Crystal, Space group, Method, Density of states within about 0.2 eV of the Fermi level [states/eV per atom]
Ta4AuHgC2, P-6m2, LAK, 0.388
MoWIr4Al2, P4/mmm, DFT (PBEsol), 0.294